formula; symmetry; system; theory; remark; H2S dissociated-state energy with the fragments next to each other (r2SCAN meta-GGA) [eV]
cubic TaNi4Pb; F-43m, cubic; (100) surface; r2SCAN; on (100), next to Ni and Ta; -2.60
tetragonal BaMg9Pt2; I41/amd, tetragonal; (101) surface; r2SCAN; on the Mg side of (101), S next to Mg, H to Pt; -2.08
tetragonal Mg5Rh2Pt4Tl; P4/mmm, tetragonal; (110) surface; r2SCAN; on (110), S next to Mg and Rh, H to Pt; -1.65
MnP-type palladium monogermanide; Pnma, orthorhombic; (011) surface; r2SCAN; on (011), next to Ge; -0.92